In the lab, unstrained CrTe (NiAs type, P63/mmc) shows an ordered moment of 2.45 μB (for Cr). Within LDA (VWN), NiAs-type chromium monotelluride (#194) (+3.6% [1-100]/[0001] shear strain) is found to have a D(E) averaged from about 0.2 eV below to about 0.2 eV above EF of 0.673 states/eV per atom, a spin polarization P close to the Fermi level of 37.79 % and a largest atomic spin magnetic moment of 3.492 μ_B.
hexagonal ZrNbB4 (#191) (in the unit cell of TiNbB4) was studied in r2SCAN meta-GGA, where its D(E) averaged from about 0.2 eV below to about 0.2 eV above EF equals 0.194 states/eV per atom, its Hill shear modulus equals 294.1 GPa, its Young's modulus (Voigt–Reuss–Hill average) equals 702.0 GPa, its elastic stiffness c11 equals 761.7 GPa, its elastic stiffness c12 equals 148.3 GPa and its elastic stiffness c13 equals 245.5 GPa.
Th2Pd (I4/mcm) was studied in DFT (PBEsol), where its D(E) averaged from about 0.2 eV below to about 0.2 eV above EF equals 1.113 states/eV per atom.
rhombohedral CoNiAl2 (#160) was studied in DFT (PBEsol), where its D(E) averaged from about 0.2 eV below to about 0.2 eV above EF equals 1.037 states/eV per atom, its Fermi-surface average of vF equals 2.323 10⁵ m/s, its spin polarization P close to the Fermi level equals -42.96 %, its largest atomic spin magnetic moment equals 1.048 μ_B, its isotropically averaged Drude plasma energy equals 4.875 eV and its in-plane Drude plasma frequency equals 4.924 eV.
Within r2SCAN meta-GGA, Sc2InN3 (P-3m1) (-2% uniaxial strain along [0001]) is found to have a strain-induced change in total energy of 5.401 meV/atom and a uniaxial tensile stress (negative in compression) of -7.286 GPa.
Within PET-OMat-S+D3(BJ) (machine-learned potential), tetragonal Cs2SnZnBr6 (#87) (remark: without LO-TO splitting) is found to have a highest phonon wavenumber at q = 0 (without LO–TO splitting) of 169 1/cm.
Within DFT (PBE), Pd3Ag3Sn2 (Pmm2) (on the lattice of Ni3Ag3Sn2) is found to have a D(E) averaged from about 0.2 eV below to about 0.2 eV above EF of 0.382 states/eV per atom.
trigonal CdZnSSe (#156) (under uniaxial strain of +1.2% in the [0001] direction) was studied in DFT (PBEsol), where its directional harmonic mean hole mass ⟨1/mh*⟩⁻¹ equals 0.235 m₀, its strain-induced change in total energy equals 0.917 meV/atom and its uniaxial tensile stress (negative in compression) equals 1.118 GPa.